DFT results

Compound  Symmetry  System  Method  Remark  Result
zircon-type HfSiO₄  -  germanium on the hafnium site (Ge(Hf))  HSE06  -  nearest-neighbor Ge-O distance (charge state +2) 1.85 Å; off-center displacement of Ge (charge state +2) 0.48 Å; nearest-neighbor Ge-O distance (charge state 0) 1.92 Å; off-center displacement of Ge (charge state 0) 0.27 Å; nearest-neighbor Ge-O distance (charge state -2) 2.21 Å; off-center displacement of Ge (charge state -2) 0.01 Å
ferroelectric LiNbO₃  R3c  germanium on the niobium site (Ge(Nb))  HSE06  this charge state isn't settled  nearest-neighbor Ge-O distance (charge state +3) 1.72 Å; off-center displacement of Ge (charge state +3) 0.77 Å; nearest-neighbor Ge-O distance (charge state -1) 1.85 Å; off-center displacement of Ge (charge state -1) 0.03 Å; nearest-neighbor Ge-O distance (charge state -3) 2.02 Å; off-center displacement of Ge (charge state -3) 0.09 Å